{"compound": "Sc₂Ru₃Ga", "space_group": "R3̄m", "method": "r²SCAN", "Ru NQCC (absolute value) [MHz]": 82.1, "highest pure quadrupole resonance frequency of ruthenium [MHz]": 22.8, "electric field gradient Vzz at Ga [×10²¹ V/m²]": -8.76, "asymmetry parameter of the electric field gradient at Ga": 0.00, "Ga NQCC (absolute value) [MHz]": 36.2, "highest pure quadrupole resonance frequency of gallium [MHz]": 18.1}
{"compound": "TaAgAl₂", "space_group": "P4/mmm", "method": "r²SCAN", "wavelength at the reflectance minimum [nm]": 430, "reflectivity at the dip wavelength [%]": 49}
{"compound": "ZnIn₂S₄ (zinc indium sulfide)", "space_group": "R3m", "method": "r2SCAN+rVV10", "3d-projected electron count per Zn site in the occupied bands": 10, "mean energy of the filled zinc 3d states measured from the valence band edge [eV]": -5.88, "5s-projected electron count per In site in the occupied bands": 0.9, "mean energy of the filled indium 5s states measured from the valence band edge [eV]": -7.31, "5p-projected electron count per In site in the occupied bands": 1.5, "3p-projected electron count per S site in the occupied bands": 4.8}
{"compound": "Fr₂PbTe₂", "space_group": "Ibam", "method": "r2SCAN+rVV10", "average QTAIM atomic volume of Fr [Å3]": 49.1, "average QTAIM atomic volume of Pb [Å3]": 30.6, "average QTAIM atomic volume of Te [Å3]": 60.1}